Calculated properties

Calculations on the (10-10) surface of Sc2O2S [P63/mmc] with r2SCAN+rVV10 yield an E_vac − E_VBM of 6.0 eV.